PBE+U predicts that RbAgNiO2 (Cccm, No. 66) has a magnetic moment of 0.0 μB/atom.

GGA-PBE gives Ba2PbSn3O9 (P4/mmm, No. 123) (remark: doubtful) a mean distance to the nearest neighbour of 2.244 Å, a lattice constant c of 12.46 Å and a mean distance from the Sn site to its 6 nearest neighbours of 2.077 Å.

rev-vdW-DF2 gives CaSn2ZnSe4 (P4mm) (at 1 GPa) a change in volume of -2.805 %.

DFT-LDA gives InTaCl8 (P2, No. 3) (ε_biax = -0.75% in the (010) plane) a calculated band gap of 2.4 eV.